We ran r²SCAN on Y2Ag3ZnAl4 in P-4m2 and found that its spectral width of the hyperbolic regime is 0.00 eV and its average interband contribution to Im(ε) in the 800–2500 nm range is 26. When LaMgAu2Ga2 in P-3m1 is calculated with r²SCAN, the spectral width of the hyperbolic regime is 0.00 eV and the average interband contribution to Im(ε) in the 800–2500 nm range is 29. When Y4Cu3Au in Pmm2 is calculated with r²SCAN, the spectral width of the hyperbolic regime is 0.00 eV and the average interband contribution to Im(ε) in the 800–2500 nm range is 41. When BaAg10Ga2 in Fmmm is calculated with r²SCAN, the spectral width of the hyperbolic regime is 0.00 eV and the average interband contribution to Im(ε) in the 800–2500 nm range is 53. When CeCoIn5 in P4/mmm is calculated with r²SCAN, the spectral width of the hyperbolic regime is 0.00 eV and the average interband contribution to Im(ε) in the 800–2500 nm range is 42. When Sc2RhAg in P4/mmm is calculated with r²SCAN, the spectral width of the hyperbolic regime is 0.00 eV and the average interband contribution to Im(ε) in the 800–2500 nm range is 19. We ran r²SCAN on Ca2Ni4Ga3Sn in P-4m2 and found that its spectral width of the hyperbolic regime is 0.00 eV and its average interband contribution to Im(ε) in the 800–2500 nm range is 40. When LaCF in C2/m is calculated with r²SCAN, the spectral width of the hyperbolic regime is 2.03 eV and the average interband contribution to Im(ε) in the 800–2500 nm range is 2.3. When Ca3IrCu in Pmmn is calculated with r²SCAN, the spectral width of the hyperbolic regime is 0.00 eV and the average interband contribution to Im(ε) in the 800–2500 nm range is 29. We ran r²SCAN on BaCa2Pt in Cmcm and found that its spectral width of the hyperbolic regime is 0.00 eV and its average interband contribution to Im(ε) in the 800–2500 nm range is 29. When Y4Mg3 in P6/mmm is calculated with r²SCAN, the spectral width of the hyperbolic regime is 0.00 eV and the average interband contribution to Im(ε) in the 800–2500 nm range is 30. When YPdCuGe2 in I-4m2 is calculated with r²SCAN, the spectral width of the hyperbolic regime is 0.00 eV and the average interband contribution to Im(ε) in the 800–2500 nm range is 20. We ran r²SCAN on Ti3Nb in I4/mmm and found that its spectral width of the hyperbolic regime is 0.00 eV and its average interband contribution to Im(ε) in the 800–2500 nm range is 51. We ran r²SCAN on BaSr2Ag2 in P21/m and found that its spectral width of the hyperbolic regime is 0.00 eV and its average interband contribution to Im(ε) in the 800–2500 nm range is 28. We ran r²SCAN on CaIrGaAl in Cmc21 and found that its spectral width of the hyperbolic regime is 0.00 eV and its average interband contribution to Im(ε) in the 800–2500 nm range is 27. When LaScSi4 in Pbam is calculated with r²SCAN, the spectral width of the hyperbolic regime is 0.00 eV and the average interband contribution to Im(ε) in the 800–2500 nm range is 52. We ran r²SCAN on La4AuGeO in Cmcm and found that its spectral width of the hyperbolic regime is 0.00 eV and its average interband contribution to Im(ε) in the 800–2500 nm range is 31. We ran r²SCAN on VMn3Rh4 in Pmmm and found that its spectral width of the hyperbolic regime is 0.00 eV and its average interband contribution to Im(ε) in the 800–2500 nm range is 45. When YPt2Ga in P63/mmc is calculated with r²SCAN, the spectral width of the hyperbolic regime is 0.00 eV and the average interband contribution to Im(ε) in the 800–2500 nm range is 38. We ran r²SCAN on SrGa7 in C2/m and found that its spectral width of the hyperbolic regime is 0.00 eV and its average interband contribution to Im(ε) in the 800–2500 nm range is 64. We ran r²SCAN on SrIn4Ga2 in Cmmm and found that its spectral width of the hyperbolic regime is 0.00 eV and its average interband contribution to Im(ε) in the 800–2500 nm range is 60. We ran r²SCAN on Sr2Pd3InGa4 in P-4m2 and found that its spectral width of the hyperbolic regime is 0.00 eV and its average interband contribution to Im(ε) in the 800–2500 nm range is 36. When ScZr2Pd in I4/mmm is calculated with r²SCAN, the spectral width of the hyperbolic regime is 0.00 eV and the average interband contribution to Im(ε) in the 800–2500 nm range is 44. We ran r²SCAN on SrRu2Ge3 in Cmcm and found that its spectral width of the hyperbolic regime is 0.00 eV and its average interband contribution to Im(ε) in the 800–2500 nm range is 36. We ran r²SCAN on CaMgPt in P-62m and found that its spectral width of the hyperbolic regime is 0.00 eV and its average interband contribution to Im(ε) in the 800–2500 nm range is 33. When La3Pd7Cu2 in R-3m is calculated with r²SCAN, the spectral width of the hyperbolic regime is 0.00 eV and the average interband contribution to Im(ε) in the 800–2500 nm range is 40. When SrPtSi2 in Cmcm is calculated with r²SCAN, the spectral width of the hyperbolic regime is 0.00 eV and the average interband contribution to Im(ε) in the 800–2500 nm range is 22. When MgNi4Ga8 in I4/mmm is calculated with r²SCAN, the spectral width of the hyperbolic regime is 0.00 eV and the average interband contribution to Im(ε) in the 800–2500 nm range is 49. When CaNiPd in Imma is calculated with r²SCAN, the spectral width of the hyperbolic regime is 0.00 eV and the average interband contribution to Im(ε) in the 800–2500 nm range is 39. When Ca2Rh3ZnGe4 in P-4m2 is calculated with r²SCAN, the spectral width of the hyperbolic regime is 0.00 eV and the average interband contribution to Im(ε) in the 800–2500 nm range is 41. We ran r²SCAN on ScMg2Cu in Cmcm and found that its spectral width of the hyperbolic regime is 0.00 eV and its average interband contribution to Im(ε) in the 800–2500 nm range is 48. We ran r²SCAN on Sc2Pd2Ag in C2/c and found that its spectral width of the hyperbolic regime is 0.00 eV and its average interband contribution to Im(ε) in the 800–2500 nm range is 36.